HSE06 ΔSCF on r2SCAN geometries predicts that a metal with a share of the trapped electrons at an O vacancy holding one H (charge -1; with two electrons trapped on metals) in amorphous 3:1:2 indium-gallium-zinc oxide (remark: not checked against measurements; a learned potential made the glass; most sites may ionize in a larger cell; some sites aren't minima in HSE06; some sites include a lasting rearrangement of the glass; most sites are probably less stable than at charge +1) has a dispersion (1 s.d.) of indium 3d core-level shifts among the 28 such sites occupied by indium of 0.34 eV. r2SCAN + T-matrix and Boltzmann transport predicts that Te on Si's site in diamond cubic Si [Fd-3m] (neutral, 1e20 defects/cm³) (remark: this method missed its lab check; rough, as its electronic state depends on the k-points; sensitive to a small gap between the defect's levels) has an average inverse relaxation time for phonon-defect scattering at 1 THz (mass term only) of 0.40 ns⁻¹, an average inverse relaxation time for phonon-defect scattering at 1.5 THz (mass term only) of 2.8 ns⁻¹, an average inverse relaxation time for phonon-defect scattering at 2 THz (mass term only) of 17 ns⁻¹, an average inverse relaxation time for phonon-defect scattering at 3 THz (mass term only) of 330 ns⁻¹, an average inverse relaxation time for phonon-defect scattering at 4 THz (mass term only) of 88 ns⁻¹ and an average inverse relaxation time for phonon-defect scattering at 6 THz (mass term only) of 63 ns⁻¹. HSE06 on r2SCAN geometries predicts that an O atom (bonded to 1 In and 2 Ga; 2.67 Å from the defect) at an O vacancy (charge 0; the missing O was bonded to 1 In and 2 Ga; nearest metals In at 1.5 Å, Ga at 1.8 Å, Ga at 2.5 Å, Ga at 3.0 Å and Ga at 3.6 Å) in non-crystalline In-Ga oxide of metal composition In:Ga = 1:1 (remark: such values missed their lab check; a learned potential made the glass) has a ¹⁷O quadrupole coupling C_Q (eQV_zz/h) of 6.07 MHz. HSE06 gives Te on O's site in wurtzite ZnO [P63mc] (charge +1, spin 1/2, about C1 symmetry, nucleus: O with 4 Zn at 1.94 to 2.00 Å, 3.37 Å from the atom with the most spin) a ¹⁷O HFC principal value Aii (lowest in magnitude) of -9.08 MHz, a ¹⁷O A-tensor eigenvalue of intermediate magnitude of -9.18 MHz, a ¹⁷O A-tensor eigenvalue of largest magnitude of -37.6 MHz and an A_iso^core(¹⁷O) of 8.10 MHz. LAK on r2SCAN geometries predicts that a Ga atom (bonded to 5 O; 3.76 Å from the defect) at an O vacancy holding one H (charge -1; as H on metal; the missing O was bonded to 2 In and 1 Ga; nearest metals In at 1.8 Å, In at 1.8 Å, Ga at 2.1 Å, In at 3.1 Å and Ga at 3.2 Å) in amorphous 4:2:3 indium-gallium-zinc oxide (remark: such values missed their lab check; a learned potential made the glass; it may ionize in a larger cell; metals trap two of the electrons, and in HSE06 such forms are almost never as stable as charge +1) has a ⁷¹Ga NMR quadrupolar coupling parameter C_Q of -18.1 MHz. DD-r2SCAN gives Mg on Hf's site next to a vacancy of O in HfZrO4 [Pc] (an ordered alloy, in its lowest form at each charge) (remark: not checked against measurements) a relaxation volume in charge state 0 of 0.3 Å³, a slope of the defect formation energy versus biaxial strain in the (001) plane (tensile positive) for charge state 0 of 63 meV/% and a strain derivative of the defect formation energy under uniaxial tension along [100], charge state 0 of 37 meV/%. PBEsol gives antipolar ZrO₂ (Pbca, No. 61) with 1.56% C occupancy of the anion positions and 1.56% of the O positions unoccupied to compensate (Zr₃₂CO₆₂ supercell, cell shape and volume relaxed to zero stress) (remark: not checked against measurements) a relative energy (polar Pca2_1 phase = 0) of -8.9 meV per formula unit. RPBE predicts that CrSi₂ [P6₂22] (C40 structure, uniaxial tension along [21̄1̄0], all other stress components relaxed) (remark: not checked against measurements) has a critical engineering strain εc at peak tensile stress of 17.5 %. ωB97M-V/SMD//B3LYP-D4 with no outer waters gives aqueous [TeO2F(OH)]²⁻ (seesaw, singlet) a Te–F Wiberg BO of 0.26, a Wiberg bond index for Te–O(oxido) of 0.98 and a tellurium–hydroxo Wiberg bond order (WBO) of 0.48. HSE06 on r2SCAN geometries predicts that GaP (F-43m) with 6.25% of the Ga atoms replaced by Si (1.5×10²¹ cm⁻³) (neutral dopants in a periodic supercell, undoped r2SCAN lattice parameters, without SOC) (remark: this method missed its lab check; the sampled k-points may miss some valleys) has an electron optical effective mass (undoped host, same electron concentration, jellium background) of 0.405 m0 and an unscreened plasma energy ħω_p of the undoped host at the same electron density in jellium of 2.29 eV. HSE06 predicts that a single arsenic vacancy near the interface of fully strained In₀.₅Ga₀.₅As on (001)-oriented InP (9.6 Å from interface 2 on the In₀.₅Ga₀.₅As side, at a site with 2 Ga and 2 In nearest neighbours) (remark: one site in one model; one charge is only metastable; this method missed its lab check; includes rebonding) has a mass-weighted atomic displacement on charge capture or emission, ΔQ (+3/+1) of 18.1 amu^½ Å. r²SCAN predicts that an O atom (bonded to 3 Ga; 3.36 Å from the defect) at interstitial H (charge +1; as a hydroxyl; nearest metals Ga at 2.3 Å, Ga at 2.5 Å, Ga at 2.5 Å, Ga at 2.9 Å and Zn at 3.0 Å) in amorphous 2:3:1 indium-gallium-zinc oxide (remark: such values missed their lab check; a learned potential made the glass; includes a lasting rearrangement of the glass) has a ¹⁷O quadrupole coupling C_Q (eQV_zz/h) of 4.27 MHz and an EFG tensor asymmetry of 0.72.